Simulation summary

| Formula | Method | Remark | Thermochemical threshold energy at 0 K [eV] |
|---|---|---|---|
| the gas-phase dissociative electron attachment e⁻ + BH2(NHtBu) → BH2 + NHtBu⁻ | ωB97M-V//ωB97X-D3(BJ) | not checked against measurements | 5.16 |
| gas-phase ion-pair formation e⁻ + AlMe(NEtMe) → AlMe⁺ + NEtMe⁻ + e⁻ | r2SCAN-D4//ωB97X-D3(BJ) | not checked against measurements | 9.51 |